[DFT (r2SCAN)] Ag1 Sc3 [Immm, No. 71]: volume = 22.2 Å³ per atom
[DFT (r2SCAN)] Ag1 Al1 F6 Li2 [R3, No. 146]: r²SCAN bandgap excluding SOC = 3.81 eV